DFT results

LC-ωPBE-D3(BJ)/SMD//B3LYP-D4 predicts that water-induced silicon–oxygen bond rupture in a cluster model of P2O5–SiO2 glass, SiF3-OPO(OH)2, in aqueous media (microsolvated by 3 additional waters, in pure water, associative channel) (remark: this method missed its lab check) has a Gibbs energy barrier at 25 °C (largest rise from the reactants or any minimum reached first) of 24.1 kJ/mol and a log10 of the Eyring rate per bond in s⁻¹ (25 °C, in pure water) of 8.6. r2SCAN+rVV10//PBE0-D3(BJ) predicts that the gas-phase reaction Al(iPr-amd)I2 → Al(CH3)I2 + CH3CH(CH3)NC(CH3)NCHCH3 (iPr-amd: N,N'-diisopropylacetamidinate) (remark: the same calculation in ωB97M-V missed its lab check on main-group barriers; the saddle lies below the separated products; a bond opens before this saddle, over an unknown barrier) has an activation enthalpy at 298 K (one step) of 247.3 kJ/mol. HSEsol gives a Co substitutional (Co_Si) in diamond cubic Si (space group Fd-3m) (charge-state-specific ground-state geometry) a relaxation volume (charge -1, Fermi level at the valence band top) of -3.6 Å³, a relaxation volume (charge -1, Fermi level at the conduction band bottom) of -0.9 Å³, a slope of the formation energy with tensile biaxial strain in the (001) plane (charge -1, Fermi level at the valence band top, minimum over orientations) of -64 meV/%, a slope of the formation energy with tensile biaxial strain in the (001) plane (charge -1, Fermi level at the valence band top, maximum over orientations) of 74 meV/%, a slope of the formation energy with tensile strain under uniaxial stress along [110] (charge -1, Fermi level at the valence band top, minimum over orientations) of -30 meV/% and a slope of the formation energy with tensile strain under uniaxial stress along [110] (charge -1, Fermi level at the valence band top, maximum over orientations) of 34 meV/%. r2SCAN+rVV10 predicts that a C atom (bonded to 3 H and C; C-C 1.54 Å) of intact adsorbed GaEt3 on InGaZnO4 (amorphous, bare surface) (coverage = 0.86/nm2) (remark: one small patch, and a learned potential made the glass; partly dissociated, with a bond stretched by over 18%; at best metastable, as a reacted form is lower) has a shortest bond length C-H of 1.09 Å, a longest bond length C-H of 1.11 Å and a height above the adsorbate-free surface's top heavy atom of 0.7 Å.